{"compound": "Ga3Al2P4Sb", "space_group": "R3m", "method": "LAK", "mean atomic volume [Å³/atom]": 23}